DFT results

When a 2D form of SnPtSe<sub>4</sub> (uniaxial strain of +2.4% in the sheet plane, transverse to the shortest primitive vector, no Poisson relaxation) is calculated with GGA-PBE (remark: without LO-TO splitting), the top zone-centre optical mode is 224 1/cm.
We ran GGA-PBE on Mn<sub>2</sub>AlGa<sub>2</sub> (space group Cmmm, #65) and found that its density of electronic states g(E) within roughly 0.2 eV on either side of the Fermi level is 0.586 states/eV per atom, its spin polarization near the Fermi level is -24.72 % and its maximum site-projected spin moment is 2.756 μB.
We ran r²SCAN on SnSiGe<sub>2</sub> (space group Cm, #8) ((001) in-plane biaxial strain of +2%) and found that its cell parameter a is 13.90 Å, its b lattice parameter is 4.197 Å, its c is 7.083 Å, its crystal density is 4.776 g/cm³, its average nearest-neighbor distance ⟨d<sub>NN</sub>⟩ is 2.479 Å and its minimum first-shell distance around Si is 2.400 Å.
When cubic InN is calculated with GGA-PBEsol, the v<sub>t</sub> (polycrystal) is 2.764 km s⁻¹ and the Θ<sub>D</sub> (elastic) is 370.0 K. In experiments on InN (P63mc), the Debye temperature is 660 K (298 K).
When B2Nb2SO7 (space group Cm) (-2% biaxial strain in the (010) plane) is calculated with GGA-PBEsol, the calculated band gap E<sub>g</sub> is 1.2 eV.
When anti-CdCl2-type Cs<sub>2</sub>O (space group R-3m, #166) ((0001) in-plane biaxial strain of -0.75%) is calculated with revPBE+D3(BJ), the harmonic mean of the directional hole effective masses is 2.422 mₑ, the ΔE vs. the undeformed cell is 0.384 meV atom⁻¹ and the average in-plane stress (tensile positive) is -0.249 GPa.
We ran GGA-PBE on NaCl-type BaO and found that its calculated lowest direct band-gap energy E<sub>dir</sub> is 2.096 eV. In experiments on BaO (Fm-3m), the smallest direct gap is 3.98 eV (NaCl type, single crystal, 2 K, direct gap at X point).
We ran PW91 on Ni2CuAl3 (space group Pm) (+1.5% biaxial strain in the (100) plane) and found that its density of electronic states g(E) within roughly 0.2 eV on either side of the Fermi level is 0.404 states/eV per atom.
We ran optB86b-vdW on GeSb<sub>2</sub>Se<sub>2</sub>Te<sub>2</sub> (space group I-4m2, #119) and found that its volume is 30 A^3/atom.
When Ti<sub>3</sub>Cr<sub>3</sub>S (space group Cm, #8) ((010) in-plane biaxial strain of +0.8%) is calculated with vdW-DF-cx, the density of electronic states g(E) within roughly 0.2 eV on either side of the Fermi level is 0.727 states/eV per atom.
We ran revPBE on a 2D form of PbGeS<sub>2</sub>Se<sub>2</sub> and found that its vacuum work function is 5.8 eV.
We ran GFN1-xTB (tight binding) on TaSi<sub>4</sub>C<sub>5</sub> (space group P3m1, #156) and found that its frequency of the lowest Γ-point optical mode (negative values denote imaginary frequencies) is 52.12 1/cm.